Computed values

* OsKF6 (R-3), (11-20) surface plane, 7.5 Å film: DFT-r2SCAN ionization potential 8.02 eV
* W2Se3Te (Pmm2), W-site Bi (Bi_W) (site 1 of 4), 1 in 8: DFT-HSE06 theoretical ε(lowest unoccupied) − ε(highest occupied) 0.000 eV, M_tot per cell 1 μ_B, largest on-site spin moment 0.356 μ_B